Within HSE03, La3Ni2N3SbP (Cmcm) is found to have a cell volume per atom of 16.9 A^3/atom. orthorhombic Sc$_{4}$BiSe$_{3}$ (Fmmm, No. 69) was studied in PET-OMat-S (machine-learned potential), where its cell volume per atom equals 22.4 A^3/atom. Within PBEsol, tetragonal V$_{4}$CrIr$_{5}$ (P4/mmm, No. 123) is found to have a cell volume per atom of 13.3 A^3/atom. Within SevenNet-l3i5 (machine-learned potential), orthorhombic ThPt$_{2}$Si$_{2}$ (Fmmm, No. 69) is found to have a cell volume per atom of 18.1 A^3/atom. tetragonal Sc$_{4}$RuCo (I422, No. 97) was studied in r2SCAN, where its cell volume per atom equals 19.2 A^3/atom. monoclinic In$_{3}$Al$_{2}$SbAs$_{4}$ (Cm, No. 8) was studied in r2SCAN, where its cell volume per atom equals 27.2 A^3/atom. tetragonal MgRh$_{2}$Ni (I$\bar{4}$m2, No. 119) was studied in r2SCAN, where its cell volume per atom equals 13.4 A^3/atom. Within PBEsol, Hf2Zr3TiFeSe2 (Cm) is found to have a cell volume per atom of 18.0 A^3/atom.